DFT results

compound  symmetry  system  experiment  method  remark  result
La2W2O9  P-1  -  -  r²SCANh  without LO-TO splitting  highest zone-center phonon frequency 933 cm⁻¹
Li2Ta3N5  C2/m  (010) slab  -  r²SCAN  -  work function 2.7 eV
MgMoN2  P63/mmc  -  -  HSEsol  -  net magnetic moment 0.0 μB per atom
CaSn2O3  Pnma  -  -  r²SCAN  -  lattice thermal conductivity in its best direction at 300 K by the Boltzmann equation in r2SCAN 7.51 W/(m K)
LuBiO3  R3c  -  -  Boltzmann equation in r²SCAN  -  share of the lattice thermal conductivity that is tunnelling between modes at 300 K by the Boltzmann equation in r2SCAN 10.60 %; ratio of the best direction's lattice thermal conductivity to the worst's at 300 K by the Boltzmann equation in r2SCAN 1.01; lattice thermal conductivity in its worst direction at 300 K by the Boltzmann equation in r2SCAN 3.47 W/(m K); mean width of the phonons, as a share of their frequency, at 300 K by the Boltzmann equation in r2SCAN 4.10 %; mean lattice thermal conductivity in r2SCAN at 300 K 3.48 W/(m K)
GeO2  Pa-3  -  GeO2 (rutile, P42/mnm): band gap 4.6 eV  HSE  -  theoretical least direct gap 3.15 eV
Ba2O  P4/nmm  -  -  Meep, on r²SCAN  -  wire-grid extinction ratio at 365 nm 0.2 dB; wire-grid transmittance at 365 nm 48 %
KLi3TiO4  P-1  -  -  r²SCAN  -  volume 12 Å³ per atom
Zn3Mo2O8(TeO3)  C2/m  -  -  r²SCAN+U  -  shear modulus 38 GPa; Young's modulus 102 GPa
Sr2Y3Te6  C2/m  -  -  r²SCAN+rVV10  -  volume 35 Å³ per atom
CuZn2GaTe4  I-42m  -  -  derived from AMSET without the carriers' screening of phonons (r²SCAN's bands fitted to HSE06's, with spin-orbit coupling), and from the phonons' Boltzmann equation (r²SCAN)  -  peak figure of merit with holes at 900 K for the lattice scaled from 300 K 0.5
rock-salt hafnium carbide  -  -  -  isotropic Eliashberg theory in r²SCAN  -  superconducting temperature by isotropic Eliashberg theory 0.0 K